DFT results

NbAu4Ag in No. 123, neutral missing Au atom (v_Au) (next to 8 Au and 4 Nb), 24-atom cell; DFT (r2SCAN); mean radial displacement of the defect's first coordination shell (positive outward): -0.041 angstrom; largest host-atom relaxation distance: 0.073 angstrom
Fe3O4 in I41/amd, Ir substituting for Fe (6-fold site), 1 in 12; DFT-PBEsol; substitutional energy: 4.58 eV
MgSeO4 in No. 62, Br substitutional on O (Br_O) (site 3 of 3), 1 in 32; rev-vdW-DF2; total magnetization of the cell: 1 μ_B; maximum atom-resolved spin moment: 0.310 μ_B
CdZn4Se4Te in I-4m2, (100) surface, 4.1 Å film; hybrid DFT (HSE06); electron affinity χ: 3.15 eV
Fe8Al3 in R-3m, (10-11) surface, 3.4 Å film; DFT-PBEsol; density of states N(E) averaged over approximately E_F ± 0.2 eV: 0.931 states/eV per atom; spin polarization near the Fermi level: -48.94 %; maximum atom-resolved spin moment: 2.647 μ_B
CaNi3O4 in No. 223; r²SCAN+rVV10; density of states N(E) averaged over approximately E_F ± 0.4 eV: 0.284 states/eV per atom
MnC4N6 in P42/mnm, O substituting for N (next to 1 C), 1 in 24; hybrid DFT (HSE06) (remark: not the ground state); substitutional energy: -0.95 eV
Pt2Sn3 in No. 194, Sc substitutional on Pt (Sc_Pt), 25% Sc; r²SCAN+SOC; density of states N(E) averaged over approximately E_F ± 0.4 eV: 0.367 states/eV per atom
Y2SiMoO8 in No. 5; DFT (r2SCAN); lattice parameter along the a axis: 7.117 angstrom; unit-cell edge length b: 11.00 angstrom; unit-cell parameter c: 5.033 angstrom
V2Te3 in R-3c, neutral Te interstitial, 30-atom cell, Te-rich; DFT (r2SCAN); defect formation enthalpy ΔH_f: 2.39 eV
HgCd2 in No. 139, (001) face, 17.3 Å film; DFT (r2SCAN); ⟨d_NN⟩: 2.933 angstrom; distance between the top and bottom atomic planes of the slab: 15.82 angstrom; shortest interatomic distance d_min: 2.902 angstrom
GaAl7As8 in No. 38, neutral missing As atom (v_As) (site 3 of 5), 64-atom cell; r²SCAN+D3(BJ); total magnetization of the cell: 1 μ_B; maximum atom-resolved spin moment: 0.085 μ_B
LaNi3PtGa6 in No. 38; hybrid DFT (HSE06); calculated E_g: 0.00 eV
In3PAs2 in No. 44; PET-MAD-S 1.6 (machine-learned potential); lowest optical phonon frequency at Γ (imaginary shown as negative): 55.53 1/cm
Pt2STe3, neutral Pt vacancy (next to 1 S and 5 Te) in a sheet, 36-atom cell, from the pure elements; DFT-PBEsol (remark: doubtful: the cell, or its vacuum, may be too small for this result); defect formation enthalpy ΔH_f: 2.47 eV
CoPt4 in R-3m; PET-OMat-S (machine-learned potential); heat of formation: -0.04 eV atom⁻¹
Ag4TeO4S in No. 198; DD-r²SCANH; calculated largest gap near E_F: 2.243 eV; calculated HOMO-LUMO energy gap ΔE_HL: 2.243 eV
Ti2TaMn3 in No. 123, (110) face, 6.3 Å film; DFT (r2SCAN) (remark: doubtful); vacuum work function: 4.64 eV
Cu3SbSe4 in No. 31, neutral missing Se atom (v_Se) (site 2 of 3), 32-atom cell; DFT-PBEsol; density of states N(E) averaged over approximately E_F ± 0.4 eV: 0.388 states/eV per atom
Re4FeSi3 in No. 140; TASK; density of states N(E) averaged over approximately E_F ± 0.4 eV: 0.617 states/eV per atom; spin polarization near the Fermi level: -13.54 %; maximum atom-resolved spin moment: 2.713 μ_B
chalcopyrite CdGeAs2 in I-42d, Nb substituting for Cd, 1 in 10; DFT (r2SCAN); total magnetization of the cell: 1.074 μ_B; maximum atom-resolved spin moment: 0.674 μ_B
RuRh3 in P4/mmm, (110) surface, 3.8 Å film; DFT (r2SCAN); density of states N(E) averaged over approximately E_F ± 0.2 eV: 1.932 states/eV per atom
Zr2Pd3NiAl2 in No. 156, (11-20) face, 8.4 Å film; DFT-PBEsol; calculated E_g: 0.00 eV
RhPdCuAl in No. 216; DFT (r2SCAN); lattice parameter along the a axis: 5.956 angstrom
Sc7InN8 in No. 47, C substitutional on N (C_N) (site 2 of 5), 1 in 16; DFT-PBEsol (remark: doubtful); total magnetization of the cell: 0.390 μ_B; maximum atom-resolved spin moment: 0.139 μ_B
Pd2GeO6 in No. 12; rVV10; heat of formation: -0.86 eV atom⁻¹
ScAu5 in No. 189; WC; calculated E_g: 0.00 eV
Ti2HfMoC4 in C2/m, (010) surface, 6.2 Å film; hybrid DFT (HSE06); density of states N(E) averaged over approximately E_F ± 0.2 eV: 0.209 states/eV per atom
Ta11Nb in Cmmm, (010) surface, 7.0 Å film; r²SCAN+SOC; density of states N(E) averaged over approximately E_F ± 0.2 eV: 1.339 states/eV per atom
BaSnTi2O6 in No. 99, F substitutional on O (F_O) (site 4 of 4), 1 in 24; DFT-PBEsol; substitutional energy: -0.32 eV
CsHF in No. 12, Cl substitutional on F (Cl_F), 1 in 8; SCAN+rVV10; calculated largest gap near E_F: 5.205 eV; calculated HOMO-LUMO energy gap ΔE_HL: 5.205 eV
Y4ZnGa3 in Imm2, (100) surface, 9.9 Å film; DFT-PBEsol; surface energy σ: 1.31 J m⁻²